We ran r²SCAN on trigonal In<sub>3</sub>B<sub>3</sub>N<sub>4</sub>P<sub>2</sub> (space group P3m1, no. 156) and found that its density of states within about 0.4 eV of the Fermi level is 0.118 states/eV per atom.
When tetragonal In<sub>5</sub>Ag (space group I4/mcm, no. 140) (at 3 GPa) is calculated with r²SCAN (remark: doubtful), the density of states within about 0.4 eV of the Fermi level is 0.329 states/eV per atom.
When Mg2Hg2Zn3CuS8 (space group Pm) is calculated with optB88-vdW, the density of states within about 0.4 eV of the Fermi level is 0.302 states/eV per atom.
When V6CrGe (space group R-3) is calculated with r²SCAN, the density of states within about 0.4 eV of the Fermi level is 0.886 states/eV per atom.
When orthorhombic Pt<sub>2</sub>Co (space group Immm, no. 71) (spins up-up-down-down) is calculated with r²SCAN, the density of states within about 0.4 eV of the Fermi level is 0.934 states/eV per atom, the largest spin moment on one atom is 2.138 μB and the energy relative to the parallel start is 132.7 meV per Co atom.
When triclinic GaAl<sub>2</sub>Zn<sub>3</sub>Au<sub>3</sub>Zr<sub>3</sub> (space group P-1, no. 2) is calculated with GGA-PBEsol, the density of states within about 0.4 eV of the Fermi level is 0.502 states/eV per atom.
We ran r2SCAN+SOC on Ti3GaN2 (space group P63/mmc) (at 2.5 GPa) and found that its density of states within about 0.4 eV of the Fermi level is 0.462 states/eV per atom.
When tetragonal Ir<sub>4</sub>Mg<sub>2</sub>SrSi<sub>4</sub> (space group I-42m, no. 121) (-2% uniaxial strain along [100]) is calculated with vdW-DF-cx, the density of states within about 0.4 eV of the Fermi level is 0.380 states/eV per atom.